Computed values

Crystal	Symmetry	Case	Functional	Result	experiment
rhombohedral InBi₃O₆	R3̄	-	r2SCAN	mass density 8.41 g/cm³; formation energy ΔEcp relative to the most competing phases 59 meV/atom; cohesive energy (E_coh) 4.00 eV atom⁻¹	-
trigonal Sn₃Au₂Mn	P3m1	-	r2SCAN	mass density 8.96 g/cm³; formation energy ΔEcp relative to the most competing phases 58 meV/atom; cohesive energy (E_coh) 3.43 eV atom⁻¹; DOS at EF 0.35 per eV per atom	-
orthorhombic Ga₃Mn₃Mg₄	Cmmm	-	r2SCAN	mass density 4.44 g/cm³; formation energy ΔEcp relative to the most competing phases 21 meV/atom; cohesive energy (E_coh) 2.65 eV atom⁻¹; DOS at EF 0.47 per eV per atom	-
SrSc3As3	C2/m	-	r2SCAN	mass density 4.48 g/cm³; formation energy ΔEcp relative to the most competing phases 33 meV/atom; cohesive energy (E_coh) 4.59 eV atom⁻¹; DOS at EF 0.51 per eV per atom	-
orthorhombic Zr₃B₄	Immm	-	r2SCAN	mass density 6.20 g/cm³; cohesive energy (E_coh) 6.85 eV atom⁻¹; DOS at EF 0.41 per eV per atom	-
tetragonal Fe₆BaK₂O₁₁	P4bm	-	r2SCAN+U	mass density 3.84 g/cm³; formation energy ΔEcp relative to the most competing phases 23 meV/atom	-
cubic GaFe	Pm3̄m	-	PBEsol	mass density 8.97 g/cm³; formation energy ΔEcp relative to the most competing phases 78 meV/atom; DOS at EF 1.18 per eV per atom	-
CuFeNbO6	P222	-	r2SCAN+U	mass density 5.17 g/cm³; formation energy ΔEcp relative to the most competing phases 161 meV/atom	-
triclinic Mg₄Co₈Si₁₆O₄₀CNF₉	P1	-	r2SCAN+U+rVV10	mass density 3.33 g/cm³	-
triclinic VLaF₇	P1̄	-	r2SCAN+U+rVV10	mass density 4.39 g/cm³; formation energy ΔEcp relative to the most competing phases 10 meV/atom	-
triclinic Mn₂Na₃P₃	P1̄	-	r2SCAN	mass density 2.89 g/cm³; formation energy ΔEcp relative to the most competing phases 18 meV/atom; cohesive energy (E_coh) 3.13 eV atom⁻¹	-
MnWSiS6	P3m1	-	r2SCAN+rVV10	mass density 4.65 g/cm³; formation energy ΔEcp relative to the most competing phases 46 meV/atom; cohesive energy (E_coh) 4.68 eV atom⁻¹	-
cubic cobaltous oxide	Fm3̄m	-	r2SCAN+U	mass density 6.43 g/cm³; formation energy ΔEcp relative to the most competing phases -68 meV/atom	density = 6.44 g/cm³ (rock salt, 303 K, X-ray density)
delafossite silver aluminium oxide	R3̄m	non-spin-polarized	r2SCAN	mass density 6.29 g/cm³; cohesive energy (E_coh) 5.22 eV atom⁻¹	-
rhombohedral BiCu	R3̄	-	LDA	mass density 10.30 g/cm³; formation energy ΔEcp relative to the most competing phases 90 meV/atom; DOS at EF 0.28 per eV per atom	-
monoclinic NbZrAg₃S₅	Pc	-	r2SCAN+rVV10	mass density 5.44 g/cm³; formation energy ΔEcp relative to the most competing phases 34 meV/atom; cohesive energy (E_coh) 4.69 eV atom⁻¹; DOS at EF 0.11 per eV per atom	-
W2Be2C3	P63/mmc	-	r2SCAN	mass density 11.43 g/cm³; cohesive energy (E_coh) 6.84 eV atom⁻¹; DOS at EF 0.064 per eV per atom	-
MnPdGe2	P-3m1	-	r2SCAN	mass density 7.58 g/cm³; formation energy ΔEcp relative to the most competing phases 94 meV/atom; cohesive energy (E_coh) 3.98 eV atom⁻¹; DOS at EF 0.27 per eV per atom	-
monoclinic In₇Ge₃	C2/m	-	r2SCAN	mass density 6.46 g/cm³; cohesive energy (E_coh) 2.82 eV atom⁻¹; DOS at EF 0.32 per eV per atom	-
cubic Al₄Be₄Rh₇Fe	P4̄3m	-	r2SCAN	mass density 7.97 g/cm³; formation energy ΔEcp relative to the most competing phases 80 meV/atom; cohesive energy (E_coh) 5.32 eV atom⁻¹; DOS at EF 0.31 per eV per atom	-
hexagonal Fe₁₀Ge₃Si₃	P6̄2m	-	r2SCAN	mass density 7.42 g/cm³; formation energy ΔEcp relative to the most competing phases 109 meV/atom; cohesive energy (E_coh) 4.58 eV atom⁻¹; DOS at EF 0.62 per eV per atom	-
triclinic Mo₂Cu₂O₅	P1̄	-	r2SCAN	mass density 6.38 g/cm³; formation energy ΔEcp relative to the most competing phases 86 meV/atom; cohesive energy (E_coh) 5.25 eV atom⁻¹; DOS at EF 0.28 per eV per atom	-
orthorhombic AuCu₂Ge	Pmma	-	r2SCAN	mass density 10.40 g/cm³; formation energy ΔEcp relative to the most competing phases 32 meV/atom; DOS at EF 0.24 per eV per atom	-
trigonal Ti₃ScSe₆S₂	P3̄m1	-	r2SCAN+rVV10	mass density 4.62 g/cm³; formation energy ΔEcp relative to the most competing phases 69 meV/atom; cohesive energy (E_coh) 4.83 eV atom⁻¹; DOS at EF 0.23 per eV per atom	-